With r2SCAN, we obtain for an ordered substitutional alloy with Pd occupying 1/16 of the W sites in W (Im$\bar{3}$m) (charge-neutral W$_{15}$Pd cell with Pm-3m symmetry, uniaxial tensile loading along [100], all other stress components relaxed to zero) a d(W–W) (most elongated W–W bond, tensile strain ε = 12.5%) of 3.659 Å, a d(W–W) (most elongated W–W bond, tensile strain ε = 15%) of 3.741 Å and a d(W–W) (most elongated W–W bond, tensile strain ε = 17.5%) of 3.797 Å.